intermetallic MgFe2 in P6_3/mmc, (10-10) slab, 4.1 Å thick layer / WC (remark: doubtful: it includes the strain energy of another functional's geometry) / surface energy: 1.74 J/m2
YZrP2 (yttrium zirconium phosphide) in R-3m, (10-10) slab, 8.8 Å thick layer / r2SCAN+D3(BJ) / surface energy: 2.22 J/m2
SrMn2F6 in P-31m, (10-11) surface, 3.5 Å film / DFT (PBEsol) / surface energy: 0.41 J/m2
Y4AsTe3 in I4/mmm, (100) slab, 15.0 Å thick layer / r2SCAN+SOC (remark: doubtful: it includes the strain energy of another functional's geometry) / surface energy: 0.44 J/m2